Compound; Symmetry; Functional; Bulk modulus B_0 [GPa]
Ba2CaSnS4; P2/m; r2SCAN+rVV10; 53
C18H16CoN6O2S2; P-1; r2SCAN+rVV10; 18